Computed values

According to r2SCAN on HSE06 geometries, a Mn dopant on a Hf site in monoclinic hafnium oxide (charge +1, spin 2, about C1 symmetry, nucleus: O with 1 Mn at 2.07 Å and 3 Hf at 2.20 to 2.54 Å, 2.07 Å from the atom with the most spin) (remark: the ground state is unsure) has a ¹⁷O CQ of -2.72 MHz and an integrated spin magnetization in the atom's Voronoi volume of 0.100 electrons.

At the r2SCAN on HSE06 geometries level, an Al dopant on a Si site complexed with the Cu interstitial in quartz (silica) (space group P3221, no. 154) (charge -1, spin 1/2, about C2 symmetry, nucleus: O with 2 Si at 1.59 to 1.65 Å, 3.54 Å from the atom with the most spin, mean of 2 alike) (remark: this charge is never the stable one) shows a ¹⁷O CQ of -5.24 MHz and an integrated spin magnetization in the atom's Voronoi volume of 0.013 electrons.